Simulation summary

| Crystal | Symmetry | Functional | Hyperbolic spectral bandwidth Δ(ħω) [eV] | Average interband contribution to Im(ε) in the 800–2500 nm range |
|---|---|---|---|---|
| La5Ni2As | I4/mcm | r2SCAN meta-GGA | 0.00 | 48 |